DFT results

Compound  Symmetry  Functional  Volume per atom [Å³ per atom]
tetragonal NaNb4O5F  P4/mmm, No. 123  optB88-vdW  13